1. alpha-Al2O3 (space group R-3c), Hf on Al's site next to a vacancy of O, charge -2, spin 1/2, about C1 symmetry, nucleus: O with 4 Al at 1.86 to 2.03 Å, 3.39 Å from the atom with the most spin: HSE06 spin-up minus spin-down p occupation in the atom's PAW sphere 0.022 electrons
2. monoclinic zirconium dioxide (space group P2_1/c, No. 14), germanium on the zirconium site complexed with strontium on the zirconium site, charge -1, spin 1/2, about C1 symmetry, nucleus: O with 1 O at 2.12 Å and 3 Zr at 2.13 to 2.16 Å, with the most spin: HSE06 (remark: this charge is never the stable one) spin-up minus spin-down p occupation in the atom's PAW sphere 0.431 electrons
3. monoclinic hafnia, tin on the hafnium site complexed with a copper interstitial defect, charge +2, spin 1/2, about C1 symmetry, nucleus: O with 1 Cu at 1.91 Å and 3 Hf at 2.15 to 2.21 Å, 1.91 Å from the atom with the most spin: HSE06 spin-up minus spin-down p occupation in the atom's PAW sphere 0.077 electrons
4. wurtzite AlN (space group P63mc), C on N's site next to Ge on Al's site, charge +1, spin 1/2, about Cs symmetry, nucleus: N with 4 Al at 1.88 to 1.93 Å, 3.09 Å from the atom with the most spin: HSE06 spin-up minus spin-down p occupation in the atom's PAW sphere 0.044 electrons